Computed values

When MoSeTe (space group P$\bar{6}$m2, no. 187) is calculated with LDA, the calculated max. energy gap near E$_F$ is 0.513 eV and the calculated energy gap between occupied and unoccupied states is 0.513 eV.